the study of a defect (r2SCAN, against HSE06's band edges, with one trapped carrier's self-interaction removed) gives a substitutional Na impurity at the Ca site (Na(Ca)) in calcium phosphide (Ca3P2) (C2/m) a defect formation energy at mid-gap under the most favorable growth conditions of 0.52 eV.
r2SCAN+rVV10 predicts that La4SbO4Cl2 (I4/mmm) has a calculated Eg of 0.00 eV.
r2SCAN gives FeNbGe2 (Pbam) a net magnetic moment μ of 0.00 Bohr magnetons per atom.
r2SCAN+rVV10 gives ScU3Sb5 (P6_3/mcm) an E_form of -0.77 eV atom⁻¹.
r2SCAN predicts that the (0001) surface of Co7Si18 (R-3m) (slab: large) has a r²SCAN adsorption energy of H of -0.85 eV, a r²SCAN adsorption energy of S of -1.31 eV and a r2SCAN adsorption energy of H relative to that of S of 0.46 eV.
r2SCAN+rVV10 gives Mg2SbCl (I-42d) an E_form of -0.92 eV atom⁻¹.
r2SCAN predicts that W3K3O10 (Cmcm) has an atomic volume of 13.6 Å3/atom.
the study of doping limits (r2SCAN+rVV10, against HSE06's band edges) predicts that defect chalcopyrite zinc gallium selenide has a p-type doping limit relative to the valence band maximum of 0.64 eV, a CBM energy minus n-type Fermi-level pinning energy of 0.52 eV and a lower of the two doping limits, each measured into the gap from its band edge of 0.52 eV.